First-principles data

(31-40)-plane 180° domain wall of wz-BeO, IDB* with kinks 3.5 u.c. apart, migration step = shift of the existing kinks, -4% biaxial strain ⊥ c; r2SCAN+rVV10 (remark: not checked against measurements; small changes of the gap are unreliable); calculated E_gap (of a single domain, on the supercell's k-mesh) 9.02 eV; calculated E_gap (with the walls, on the supercell's k-mesh) 9.07 eV; VBM energy measured from the VBM of a single domain -0.04 eV; conduction band edge energy referenced to the single-domain conduction band edge 0.01 eV
Nb/N co-substituted tetragonal ZrO2 of space group P42/nmc, with Nb on 6.25% of cation sites and N on 3.12% of anion sites, cell and ions relaxed to zero stress, single Zr30Nb2O62N2 SQS cell; DFT (PBEsol) (remark: not checked against measurements); calculated E_gap (counting any defect levels) 3.33 eV
Hf-substituted perovskite SrTiO3 (6 Hf on Ti sites per 8 formula units), P21, one SQS, σij = 0; r2SCAN+rVV10 (remark: not checked against measurements); calculated E_gap 3.44 eV
Sr2ZrO4 (Ruddlesden-Popper), Pbca, epitaxial (001) film, biaxial strain -2%; HSE06 on r2SCAN+rVV10 geometries (remark: not checked against measurements); calculated E_gap 5.47 eV
wurtzite AlN alloyed with Sc at 50% of the cation sites, biaxially strained (-1%) (0001) film, single Al24Sc24N48 SQS, coherent polarization reversal through the layered hexagonal phase; HSE06 on r2SCAN+rVV10 geometries; calculated E_gap (at the transition state) 2.00 eV
magnesium-doped Hf0.5Zr0.5O2, antipolar orthorhombic phase (Pbca), 6.25% of cation sites doped, 3.12% of oxygen sites vacant as compensation, cell and ions relaxed to zero stress, single Hf15Zr15Mg2O62 SQS cell; r2SCAN+rVV10 (remark: not checked against measurements); calculated E_gap (counting any defect levels) 4.24 eV
t-Hf0.5Zr0.5O2:Er (P42/nmc) with 6.25% Er on the cation sublattice and 1.56% charge-compensating V_O on the O sublattice, εxx = εyy = +2% referred to the polar phase's (111) plane, this phase's own lowest-energy orientation, one SQS realization, Hf15Zr15Er2O63; DFT-LDA (remark: not checked against measurements; the tetragonal cell is distorted, and is tetragonal only on average; 4f levels left out); calculated E_gap (counting any defect levels) 3.87 eV
nitrogen-substituted Hf0.5Zr0.5O2 in the antipolar orthorhombic Pbca structure (9.38% of anion sites substituted, compensating vacancies on 4.69% of oxygen sites), cell and ions relaxed to zero stress, single Hf16Zr16O55N6 SQS cell; HSE06 on r2SCAN+rVV10 geometries (remark: not checked against measurements); calculated E_gap (counting any defect levels) 4.53 eV
Ga-substituted Al0.75Sc0.25N in the rocksalt structure (Ga cation-site fraction 25%), cell and ions relaxed to zero stress, single Al24Sc12Ga12N48 SQS cell; r2SCAN meta-GGA (remark: the same calculation in HSE06 missed its lab check); calculated E_gap (counting any defect levels) 2.44 eV
HfO2:Si (Pca2₁, Si on 6.25% of cation sites), (111) thin film under 0% biaxial strain, one quasirandom Hf30Si2O64 supercell; HSE06 on r2SCAN+rVV10 geometries (remark: not checked against measurements); calculated E_gap (counting any defect levels) 6.10 eV
rock-salt MgO, (001) film clamped to the lattice of VN, space group I4/mmm; HSE06 on r2SCAN+rVV10 geometries (remark: not checked against measurements); calculated E_gap 6.93 eV
5-layer stack of WSe2 in AbA BcB CaC AcA CaC stacking, stacking sequence read from the bottom up, capital letters denote anions; HSE06 on r2SCAN+rVV10 geometries (remark: not checked against measurements); calculated E_gap 1.62 eV